Q: What does HSE06-D3(BJ)//r2SCAN+rVV10 give for the reaction AlCH3(g) → AlCH3* (adsorption of a growth species) on H-covered AlN(000-1) surface (one top atom in four left bare, the rest capped with H, 1.00 nm² cell) (remark: its k-points omit Γ, so the gap may be too wide)?
A: The computed slab band gap including surface states, before adsorption is 4.04 eV, the highest occupied state of the slab prior to adsorption, with respect to vacuum is -4.78 eV and the LUMO level of the slab before adsorption (vacuum level = 0) is -0.74 eV.

Task: estimate the LDA result for (Zn, Sn) co-doped layered hexagonal AlN with 25% Zn and 25% Sn on the cation sites, layers held flat (fully relaxed, single Al24Zn12Sn12N48 SQS) (remark: not checked against measurements).
Answer: relative energy with respect to the wurtzite phase 278.9 meV per formula unit

Q: What does GGA-PBEsol give for the band of the O-H stretch of OH bonded to Ga and In (one mode per cell) at the reacting site after the step O-H* + O-HfCl3* → (O)2HfCl2* + HCl (earlier: HfCl4 binds at O-H and loses Cl as HCl) on a-InGaZnO4 with 6.9 surface OH sites per nm² (computational cell 1.2 nm² in area) (remark: not checked against measurements; one small patch, and a learned potential made the glass; the product may have lower forms; rough, from few k-points)?
A: The in-plane IR intensity per cell (x + y) is 10 km/mol.

Task: estimate the collision-limit rate theory on ωB97M-V//ωB97X-D3(BJ) result for InF3 + HN(CH3)2 → In(N(CH3)2)F2 + HF (protonolysis, gas phase) (remark: this method missed its lab check on rates; no saddle was found, and the real rate may be far lower; the pair may be trapped as a complex).
Answer: upper bound on log10(k_∞/cm³ molecule⁻¹ s⁻¹) at 100 °C -14.1, upper bound on log10(k_∞/cm³ molecule⁻¹ s⁻¹) at 200 °C -13.3, upper bound on log10(k_∞/cm³ molecule⁻¹ s⁻¹) at 300 °C -12.7 and upper bound on log10(k_∞/cm³ molecule⁻¹ s⁻¹) at 400 °C -12.3

Q: What does r²SCAN give for an O atom (bonded to 1 In, 1 Ga and 1 Zn; 3.77 Å from the defect) at an O vacancy (charge 0; the missing O was bonded to 2 In and 2 Zn; nearest metals In at 1.8 Å, In at 1.9 Å, Zn at 2.0 Å, Zn at 2.6 Å and Ga at 3.7 Å) in amorphous InGaZnO_x (In/Ga/Zn molar ratio 5/1/6) (remark: not checked against measurements; a learned potential made the glass; with the core hole its sign may differ)?
A: The initial-state contribution to the O 1s binding energy shift from the average over O atoms in the defect-free film is -0.11 eV and the defect-induced initial-state shift in the O 1s binding energy of the same atom is 0.02 eV.

Task: estimate the HSE06 on r2SCAN geometries result for a Ga atom (bonded to 4 O at 1.84 to 1.87 Å) in amorphous In-Ga-O with In:Ga = 1:5 (pristine structure from quench run 6) (remark: such values missed their lab check; a learned potential made the glass).
Answer: C_Q(⁷¹Ga) -17.8 MHz

Task: estimate the optB88-vdW//rev-vdW-DF2 result for WO(C2H5)Cl3(ads) → WO(C2H4)Cl3(ads) + H(ads) on the W(110) surface (remark: this method puts whole depositions too far uphill).
Answer: energy of reaction with all species adsorbed separately -0.71 eV

Task: estimate the HSE result for a vanadium interstitial defect in diamond-cubic Ge (at the measured lattice, charge +2, spin 3/2, about Td symmetry, nucleus: Ge with 4 Ge at 2.44 to 2.52 Å and 1 V at 2.58 Å, 2.58 Å from the atom with the most spin, mean of 4 alike) (remark: the isotropic part lacks core polarization).
Answer: isotropic hyperfine coupling A_iso of the ⁷³Ge nucleus 4.88 MHz and anisotropic ⁷³Ge hyperfine coupling constant b (A∥ = a + 2b) 0.25 MHz

Q: What does LAK on r2SCAN geometries give for an O atom (bonded to 1 Ga and 2 Zn; 3.78 Å from the defect) at interstitial H (charge -1; as a hydroxyl; nearest metals Ga at 2.5 Å, Zn at 2.6 Å, Ga at 2.7 Å, Zn at 2.7 Å and Zn at 2.7 Å) in amorphous Ga-Zn-O with Ga:Zn = 1:2 (remark: such values missed their lab check; a learned potential made the glass; metals trap two of the electrons, and in HSE06 such forms are almost never as stable as charge +1)?
A: The C_Q(¹⁷O) is 4.45 MHz.

Q: What does r2SCAN+rVV10 give for the band of the bend of OH bonded to two Zr (the highest in wavenumber of 4 such; 4 modes per cell) on hydroxylated monoclinic ZrO2(001), with 7.5 bridging OH per nm² (1.1 nm² cell) (remark: such values missed their lab check in r2SCAN+rVV10)?
A: The harmonic freq. (intensity-weighted avg.) is 1036 cm^-1 and the harmonic frequency of the deuterated isotopologue (D replacing H) is 750 cm^-1.

Task: estimate the HSE06 on r2SCAN geometries result for interstitial Ga in a-SiCN:H with 21 at.% H (charge state q = 0, arithmetic mean over cells) (remark: not checked against measurements; the glass is a bond-switching model; the guest binds to a flaw of the glass in some cells; charge or spin leaves the guest in some cells).
Answer: E_m for migration 10 Å away from the lowest-energy site 3.01 eV

Task: estimate the r²SCAN result for an O atom (bonded to 2 Ga and 1 Zn; 3.95 Å from the defect) at an O vacancy holding one H (charge +1; as H on metal; the missing O was bonded to 1 In, 1 Ga and 2 Zn; nearest metals Ga at 1.8 Å, Zn at 2.2 Å, In at 2.5 Å, Zn at 2.9 Å and Ga at 3.2 Å) in amorphous InGaZnO_x (In/Ga/Zn molar ratio 1/1/2) (remark: not checked against measurements; a learned potential made the glass; without the cell's charged background, about 0.2 eV higher per unit of positive charge; with the core hole its sign may differ).
Answer: initial-state contribution to the O 1s binding energy shift from the average over O atoms in the defect-free film 0.16 eV and defect-induced initial-state shift in the O 1s binding energy of the same atom -0.06 eV

Q: What does HSE06 ΔSCF on r2SCAN geometries give for a Bi substitutional on In (Bi_In) in zinc blende InP (F-43m) (charge 0, atom: In with 4 P at 2.54 to 2.56 Å, 4.2 Å from the defect) (remark: such values missed their lab check, which had only other elements; one k-point can split like atoms by about 0.3 eV)?
A: The In 3d core-level shift relative to the perfect crystal is -0.02 eV.

Q: What does HSE give for a Nb substitutional on Si (Nb_Si) in 4H-SiC (P63mc) (4H polytype, charge 0, spin 1/2, on the quasi-cubic site of Si, about C1 symmetry, nucleus: Nb with 4 C at 2.02 to 2.12 Å, part of the defect and with the most spin) (remark: transition-metal guests' couplings missed their lab check; not fully relaxed; much of the isotropic part may be the PAW potential's error; the PAW potential put a test molecule's isotropic part far off; the orbital term is left out, and may be large)?
A: The ⁹³Nb isotropic hyperfine coupling constant is -134 MHz.

Q: What does r²SCAN give for Ge on Ni's site in amorphous Ni60Nb40 (mean over sites) (remark: a learned potential made the glass)?
A: The net Bader charge of Ge is -0.66 e, the volume enclosed by the zero-flux surfaces around Ge is 16.0 Å^3, the magnetic moment of Ge is 0 Bohr magnetons and the nearest-neighbor distance of Ge is 2.31 Å.

Task: estimate the r²SCAN result for an O atom (bonded to 4 Ga; to 3 Ga without the defect; 3.26 Å from the defect) at interstitial H (charge -1; as a hydroxyl; nearest metals Ga at 2.5 Å, Ga at 2.5 Å, Ga at 2.8 Å, Ga at 2.9 Å and Ga at 3.1 Å) in amorphous Ga2O3 (remark: not checked against measurements; a learned potential made the glass; metals trap two of the electrons; without the cell's charged background, about 0.2 eV higher per unit of positive charge; with the core hole its sign may differ).
Answer: initial-state contribution to the O 1s binding energy shift from the average over O atoms in the defect-free film -0.16 eV and defect-induced initial-state shift in the O 1s binding energy of the same atom -0.03 eV

Q: What does r2SCAN+rVV10 give for a surface Si atom (bonded to 2 Si, and to 2 O of the adsorbate; 0.9 Å above the adsorbate-free surface's top heavy atom) beside intact adsorbed RuO4 on Si(110):H with a single H on every topmost Si atom (at a coverage of 0.80/nm²) (remark: at best metastable, as a reacted form is lower; a bond of the surface opens)?
A: The bond length d(Si-Si) is 2.37 Å and the substrate–adsorbate bond distance d(Si–O) is 1.70 Å.

Task: estimate the PBE0-D4//rev-vdW-DF2 result for solid Fe(C17H29)(C7H19Si2) (C17H29 has SMILES CC(C)(C)c1cc(C(C)(C)C)[c-](C(C)(C)C)c1, C7H19Si2 has SMILES C[Si](C)(C)[CH-][Si](C)(C)C) (molecular solid, P21/c, 4 f.u. per primitive cell) (remark: the same calculation in rev-vdW-DF2 missed its lab check on differences between like compounds).
Answer: static energy of sublimation ΔE_sub, phonons and molecular vibrations excluded 116.0 kJ mol⁻¹, sublimation enthalpy at 298 K from the static energy with a −2RT correction 111.1 kJ mol⁻¹ and ΔE_disp (D4 part of the static sublimation energy) 139.3 kJ mol⁻¹

Task: estimate the harmonic transition-state theory on r2SCAN+rVV10//rev-vdW-DF2 result for the surface reaction Al(CH3)3* + NiCl2* ⟶ Al(CH3)3Cl* + NiCl* on the Al-terminated NiAl(100) slab (remark: the same calculation in rev-vdW-DF2 missed its lab check on barriers; a bond is so stretched that an adsorbate may be little more than its pieces; only an estimate, as no saddle converged; further bonds break past the saddle).
Answer: log10 of the reverse reaction rate per site in s⁻¹ at unit coverages and 300 °C 12.3

Task: estimate the PBEsol ΔSCF on r2SCAN+rVV10 geometries result for an O atom (in a molecule with no bond to the surface; bonded to C; accepting 2 H bonds from O) of intact adsorbed butanal on hydroxylated α-Al2O3(0001), with 15.3 bridging OH per nm² (coverage 0.73 per nm²) (remark: less sure, as electrons probably drifted into a level that the hole pulls down).
Answer: E_B(O 1s) (adsorbate-free surface E_vac = 0, calibrated to one experimental line) 536.70 eV and O 1s binding energy shift relative to the substrate peak 2.36 eV

Task: estimate the HSE06 ΔSCF on r2SCAN+rVV10 geometries result for a Mn atom (in C3MnO3; bonded to 3 C, and to 2 O of the surface) of the adsorbed product of the step O-H* + Mn(MeCp)(CO)3 → O-Mn(CO)3* + MeCpH on hydroxylated α-cristobalite SiO2(101) (single silanols, 4.9 OH/nm²) (at a coverage of 0.61/nm²) (remark: not checked against measurements; the product may have lower forms; less sure for a transition metal in a compound).
Answer: core-level Mn 2p3/2 binding-energy shift (relative to Mn bonded to 8 C in gaseous Mn(MeCp)(CO)3) 0.80 eV

Task: estimate the rev-vdW-DF2 result for c-CH2CH2CH2CHCH on HfN(100) with mixed Hf/N termination (remark: this method missed its lab check).
Answer: adsorption energy, with more negative values meaning stronger binding -1.11 eV and formation energy ΔE_f with respect to gaseous CH4 and H2 3.70 eV

Task: estimate the RPBE//rev-vdW-DF2 result for the reaction CH3CH* + O* → CH3C* + OH* on Rh(100).
Answer: transition-state energy relative to the separately adsorbed reactants 0.56 eV

Q: What does r²SCAN give for an O atom (bonded to 3 Ga at 1.83 to 1.90 Å) in amorphous InGaZnO_x (In/Ga/Zn molar ratio 1/4/1) (pristine structure from quench run 5) (remark: such values missed their lab check; a learned potential made the glass)?
A: The C_Q(¹⁷O) is 5.61 MHz and the η_Q is 0.25.